a-SiO₂ (4.1 OH/nm²), surface O atom (bonded to Si, and to Hf of the adsorbate; 0.6 Å below the adsorbate-free surface's top heavy atom) beside the adsorbed product of the step O-H* + O-Hf(OMe)3* → (O)2Hf(OMe)2* + MeOH (earlier: Hf(OMe)4 monomer binds at O-H and loses OMe as MeOH), coverage 0.69 per nm²
functional: r2SCAN+rVV10
remark: one small patch, and a learned potential made the glass; the surface is metastable, as it has a lower form; the product may have lower forms
bonded O–Si distance: 1.58 Å
O–Hf bond length to the adsorbate: 1.95 Å